Calculations on the (100) surface of TaNb2CrN2 [P4/nmm] (6.1 Å film) with PBEsol yield a surface formation energy of 2.9 J/m2.
With PET-MAD-S 1.6 (machine-learned potential), we obtain for a VIr5(010) slab [Cmmm] (11.4 Å film) a surface formation energy of 2.8 J/m2.
Calculations on a MgYAuCu(110) slab [F-43m] (7.1 Å film) with SevenNet-0 (machine-learned potential) yield a surface formation energy of 0.8 J/m2.
With r²SCAN+rVV10, we obtain for a CdHg2Zn2Se5(100) slab [Imm2] (6.2 Å film) a surface formation energy of 0.4 J/m2.
Calculations on the (010) surface of MgCd2S3 [Cmc21] (3.5 Å film) with optPBE-vdW (remark: doubtful: it includes the strain energy of another functional's geometry) yield a surface formation energy of 0.4 J/m2.
Calculations on a VRh(100) slab [Cmmm] (11.5 Å film) with BEEF-vdW (remark: doubtful: it includes the strain energy of another functional's geometry) yield a surface formation energy of 2.8 J/m2.
With vdW-DF2, we obtain for a Ti2TaRu6Al3(10-10) slab [P-3m1] (7.4 Å film) (remark: doubtful: it includes the strain energy of another functional's geometry) a surface formation energy of 2.2 J/m2.
With HSEsol, we obtain for a SrGa5(11-20) slab [P6/mmm] (6.8 Å film) (remark: doubtful: it includes the strain energy of another functional's geometry) a surface formation energy of 0.7 J/m2.
With r²SCAN+rVV10, we obtain for the (10-10) surface of Ti6Pb2O [P-3m1] (10.3 Å film) a surface formation energy of 1.6 J/m2.
Calculations on a CaHf4Zn5(110) slab [P4/mmm] (9.4 Å film) with PBEsol yield a surface formation energy of 1.6 J/m2.
With HSE06, we obtain for an Ag2CdGeSe3Te(010) slab [Cm] (16.8 Å film) a surface formation energy of 0.3 J/m2.
Calculations on a Cu2HfS2Se(001) slab [C2/m] (13.3 Å film) with r2SCAN yield a surface formation energy of 0.4 J/m2.
Calculations on a Ta5W(110) slab [P4/mmm] (9.2 Å film) with vdW-DF3-opt1 (remark: doubtful: it includes the strain energy of another functional's geometry) yield a surface formation energy of 2.7 J/m2.
Calculations on the (110) surface of MoFe4 [I4/m] (4.5 Å film) with r2SCAN (remark: doubtful: it includes the strain energy of another functional's geometry) yield a surface formation energy of 2.8 J/m2.
With r2SCAN, we obtain for a HfPdGa2(100) slab [Pnma] (16.3 Å film) a surface formation energy of 1.9 J/m2.
Calculations on the (110) surface of Sc2ZnAl [P4/mmm] (9.3 Å film) with PET-MAD-S 1.6 (machine-learned potential) yield a surface formation energy of 1.5 J/m2.
Calculations on a HfTa3WC5(110) slab [I4mm] (6.7 Å film) with PET-OMat-S (machine-learned potential) yield a surface formation energy of 1.1 J/m2.
Calculations on a SrMg2Zn2(100) slab [I4/mmm] (6.6 Å film) with PET-MAD-S 1.6 (machine-learned potential) yield a surface formation energy of 0.8 J/m2.
With r2SCAN, we obtain for the (100) surface of Cd5S2Te3 [Imm2] (6.6 Å film) a surface formation energy of 0.3 J/m2.
With PBEsol, we obtain for a Cr4AlGeC2(11-20) slab [P-6m2] (7.1 Å film) a surface formation energy of 2.6 J/m2.
Calculations on a V2Pt3Zn(110) slab [P4/mmm] (5.8 Å film) with r2SCAN yield a surface formation energy of 2.4 J/m2.
With r2SCAN, we obtain for a CuZn2Al(100) slab [I4/mmm] (5.6 Å film) a surface formation energy of 1.2 J/m2.
Calculations on a Cs2TaBr6(110) slab [Fm-3m] (11.3 Å film) with SOGGA (remark: doubtful: it includes the strain energy of another functional's geometry) yield a surface formation energy of 0.1 J/m2.
Calculations on a Cu2NiO3(010) slab [Pmmn] (4.7 Å film) with r2SCAN (remark: not the ground state; doubtful: it includes the strain energy of another functional's geometry) yield a surface formation energy of 1.2 J/m2.